ordered LiZnAs0.25P0.75 (P-43m, cubic)
functional: PBE+D3(BJ)
calculated Eg: 1.06 eV